Simulation summary

1. C4H10N4Na2O7 in No. 2: r2SCAN+rVV10 H 1s orbital occupancy per atom 0.5, VBM-referenced center of mass of the occupied H 1s partial DOS -5.71 eV